Experimentally, ZnSiAs2 (I-42d) has an electronic permittivity of 10.475 (along c). According to r2SCAN, chalcopyrite ZnSiAs2 [I-42d] has an ion-clamped dielectric constant (r²SCAN) of 10.98.
At the r2SCAN level, ordered MgGe$_{0.5}$Si$_{0.5}$N$_2$ [No. 31] shows an ion-clamped dielectric constant (r²SCAN) of 4.39.
According to r2SCAN, AlAsO3 [R-3] has an ion-clamped dielectric constant (r²SCAN) of 3.16.
According to r2SCAN, SrHf$_4$N$_6$ [No. 63] has an ion-clamped dielectric constant (r²SCAN) of 8.42.
According to r2SCAN, K$_2$AgVS$_4$ [No. 70] has an ion-clamped dielectric constant (r²SCAN) of 4.40.
At the r2SCAN level, SrPbO$_2$ [No. 11] shows an ion-clamped dielectric constant (r²SCAN) of 4.57.
According to r2SCAN, AgGeSiP$_3$ [No. 9] has an ion-clamped dielectric constant (r²SCAN) of 14.98.
At the r2SCAN level, chalcopyrite MgGeP$_2$ shows an ion-clamped dielectric constant (r²SCAN) of 8.38.
According to r2SCAN, wurtzite-derived Mg$_2$SbN$_3$ has an ion-clamped dielectric constant (r²SCAN) of 4.99.
According to r2SCAN, CsCu$_3$S$_2$ [No. 164] has an ion-clamped dielectric constant (r²SCAN) of 4.79.
In experiments on CrSi2 (P6222), the electronic permittivity is 30. According to r2SCAN, C40 CrSi$_2$ [No. 180] has an ion-clamped dielectric constant (r²SCAN) of 26.78.